DFT results

We ran r2SCAN+rVV10 on 6-layer WSe2 with the layer registry AbA/BcB/AbA/CaC/BcB/CaC (stacking sequence read from the bottom up, capital letters denote anions) (remark: not checked against measurements) and found that its difference in mean electrostatic potential at the atomic sites (layer 5 minus layer 4, counted from the bottom) is 48.1 mV, its areal density of electrons transferred upward from layer 4 to layer 5 is -1.49 ×10¹² cm⁻², its difference in mean electrostatic potential at the atomic sites (layer 6 minus layer 5, counted from the bottom) is -54.2 mV and its areal density of electrons transferred upward from layer 5 to layer 6 is 1.53 ×10¹² cm⁻².